Task: estimate the rev-vdW-DF2 result for Sb on Sn's site beside a vacancy of S in free-standing monolayer 1T-SnS2 (remark: such values missed their lab check).
Answer: (0/-1) charge transition level above the VBM 1.45 eV, (0/-1) charge transition level below the CBM 0.03 eV and defect level ε(0/-1) with respect to the vacuum level -5.49 eV

Task: estimate the r²SCAN + Boltzmann transport with electron-phonon scattering result for ZrCu4Ag (F-43m) (remark: this method missed its lab check).
Answer: ρph(295 K) 31.2 micro-ohm cm and electron mean free path λ at 295 K, from the ρλ product and the phonon-limited resistivity 3.72 nm

Q: What does LC-ωPBE + transition-state theory with a kT/h prefactor give for a Si dangling bond (backed by two Si and one Ge, a model of the Pb1 centre) near the interface of SiO2 on Si0.75Ge0.25(001) strained to Si (1.0 Å into the Si0.75Ge0.25 from interface 1, total charge 0, reaction: Si• + H2 → Si-H + H) (remark: one path at one site in one model; the same calculation in HSE06 missed its lab check)?
A: The log10(kf/s⁻¹) with zero-point energy correction at 125 °C is -0.5, the log10(kf/s⁻¹) with zero-point energy correction at 400 °C is 5.2, the log10 k_−1 (k_−1 in s⁻¹, reverse step, ZPE-corrected) at 125 °C is 10.3 and the log10 k_−1 (k_−1 in s⁻¹, reverse step, ZPE-corrected) at 400 °C is 11.6.

Q: What does ωB97M-V//PBE0-D3(BJ) give for the gas-phase reaction Sb(nPr)Cl2 → SbCl2 + nPr?
A: The bond-breaking enthalpy at 298 K is 235.9 kJ mol⁻¹, the reaction Gibbs energy, ΔrG, at T = 298 K and p = 1 bar is 180 kJ mol⁻¹, the reaction Gibbs energy, ΔrG, at T = 500 K and p = 1 bar is 141 kJ mol⁻¹ and the reaction Gibbs energy, ΔrG, at T = 700 K and p = 1 bar is 102 kJ mol⁻¹.

Task: estimate the transition-state theory on r²SCAN+rVV10 result for the reaction [C2H6N]* + Hf(NEtMe)4 → NEtMe* + [C2H6N]Hf(NEtMe)3 (Hf(NEtMe)4 = tetrakis(ethylmethylamido)hafnium) at a full inhibitor layer of bis(dimethylamino)dimethylsilane (bound by SiMe2(NMe2)2 → SiC4H12N* + C2H6N*; 1.3 per nm²) on W (110), bare (1.48 nm² cell, gas at 10 Pa) (remark: not checked against measurements; from a constrained structure, not a true saddle; with estimated vibrations).
Answer: log10(A / s⁻¹) for the reaction from the adsorbed state at 250 °C 9.4 and log10 of the surface reaction rate constant relative to the adsorbed state, k in s⁻¹, T = 250 °C -19.3

Task: estimate the ωB97X-D3(BJ) result for gaseous AlMe(NHMe)⁺ (singlet, cation of: methyl(methylamido)aluminium).
Answer: zero point energy (ZPE) 2.473 eV

Task: estimate the HSE06 + Boltzmann transport with a constant relaxation time result for fcc Li (r2SCAN structure) (remark: the same calculation in r2SCAN missed its lab check on Hall coefficients for a constant mean free path).
Answer: ordinary Hall coefficient R0 in the weak-field limit at 295 K (negative for electron-like carriers) -1.24 ×10⁻¹⁰ m³/C

Q: What does LAK on r²SCAN geometries give for an O atom (bonded to 2 In, 1 Ga and 1 Zn; 3.42 Å from the defect) at interstitial H (charge +1; as a hydroxyl; nearest metals Zn at 2.4 Å, Zn at 2.5 Å, Zn at 2.7 Å, Ga at 3.1 Å and Ga at 3.1 Å) in amorphous In-Ga-Zn-O (In:Ga:Zn = 1:2:1) (remark: such values missed their lab check; a learned potential made the glass; the sign means little, as η is near 1)?
A: The ¹⁷O NMR quadrupolar coupling parameter C_Q is -2.73 MHz.

Q: What does PBEsol on rescaled r²SCAN geometries give for a freestanding NW (wire axis ∥ [100], D = 0.57 nm) of WSi2 (I4/mmm) (6 atoms per repeat, as W2Si4, 300 K, current along the wire) (remark: not checked against measurements; partly reconstructed from the ideal cut; very sensitive to the Fermi level)?
A: The ballistic conductance is 1.47 G₀, the area-normalized ballistic conductance is 0.457 ×10¹⁵ S/m², the conductance per unit cross section relative to bulk in the ballistic limit is 3.36 and the conductivity normalised by its bulk value at the same constant τ is 1.96.

Q: What does transition-state theory on ωB97M-V//r²SCAN+rVV10 give for the reaction [C2F3O2]* + Hf(NMe2)4 → NMe2* + [C2F3O2]Hf(NMe2)3 (Hf(NMe2)4 = tetrakis(dimethylamido)hafnium) at a full inhibitor layer of CF3COOH (bound by CF3COOH + OH* → C2O2F3* + H2O; 3.4 per nm²) on a-SiO2 (4.1 OH/nm²) (1.45 nm² cell, gas at 10 Pa) (remark: not checked against measurements; a higher saddle may lie on the way; from a constrained structure, not a true saddle; one patch of a glass that a learned potential made; the slab has a lower form; with estimated vibrations)?
A: The log10 γ (γ = reaction probability per collision) at 250 °C is -3.3.

Q: What does PBEsol on HSE06 geometries give for the La(Hf)–V(O) complex in monoclinic HfO2 (charge -2, spin 1/2, on the O site with 3 Hf at a mean 2.08 Å, about C1 symmetry, nucleus: O with 4 Hf at 2.14 to 2.23 Å, 2.2 Å from the atom with the most spin)?
A: The ¹⁷O isotropic hyperfine coupling constant is 0.14 MHz, the uniaxial hyperfine constant b of the oxygen-17 nucleus (A∥ = a + 2b) is -3.67 MHz, the ¹⁷O quadrupolar coupling constant CQ is 0.28 MHz and the spin density integrated over the atom's Voronoi cell is 0.048 electrons.

Task: estimate the hybrid DFT (HSE06) result for the point defect Pd(i) in β-Si3N4 (in the lowest form on its migration path) (remark: not checked against measurements).
Answer: P_min (q = 0), lowest principal value of the elastic dipole tensor Pij (P > 0 for expansion) 4.4 eV, P2 (q = 0), elastic dipole tensor eigenvalue with P1 ≤ P2 ≤ P3 (positive for expansion) 4.4 eV and highest principal component of the elastic dipole tensor, P_max (charge state 0, positive for expansion of the host) 5.5 eV

Q: What does DFT (r2SCAN) give for the point defect Ar(i) in rhombohedral BaTiO3 (remark: the guest may have taken a host atom's site)?
A: The Bader charge on Ar for defect charge state q = +3 is -0.03 e, the Bader charge on Ar for defect charge state q = +2 is -0.02 e and the Bader charge on Ar for defect charge state q = 0 is -0.04 e.

Q: What does transition-state theory on RPBE//r²SCAN+rVV10 give for the reaction Be (adatom) + Al (top layer) → Be (top layer) + Al (adatom) (an adatom's exchange into the top layer) on unpassivated clean AlAs(110) surface (1.36 nm² cell) (remark: not checked against measurements)?
A: The log10 k (k in s⁻¹) at 400 °C is 9.8, the log10 k (k in s⁻¹) at 550 °C is 10.3 and the log10 k (k in s⁻¹) at 700 °C is 10.7.

Task: estimate the transition-state theory on r²SCAN+rVV10 result for an individual Mo atom on the (111) surface of Al (remark: this method missed its lab check on barriers; a lower route may have been missed; functionals disagree on its spin; the prefactor is assumed, and may be tenfold off).
Answer: atomic exchange rate per path, adatom with surface atom, at 25 °C 67 s⁻¹, atomic exchange rate per path, adatom with surface atom, at 100 °C 9500 s⁻¹, atomic exchange rate per path, adatom with surface atom, at 250 °C 2.7e+06 s⁻¹ and atomic exchange rate per path, adatom with surface atom, at 400 °C 6.2e+07 s⁻¹

Task: estimate the HSE06 ΔSCF on r²SCAN geometries result for an O atom (neighbours Ga at 1.91 Å (which has 4 O), In at 2.21 Å (4 O), In at 2.33 Å (6 O), In at 2.42 Å (6 O); 1.95 Å from the defect) at an O vacancy (charge +2; the missing O was bonded to 3 In and 1 Zn; nearest metals In at 2.2 Å, Zn at 2.3 Å, In at 2.4 Å, In at 2.6 Å and Ga at 3.1 Å) in amorphous form of InGaZnO4 (remark: not checked against measurements; a learned potential made the glass; without the cell's charged background, about 0.2 eV higher per unit of positive charge).
Answer: ΔBE(O 1s) relative to the O mean in the defect-free film 0.79 eV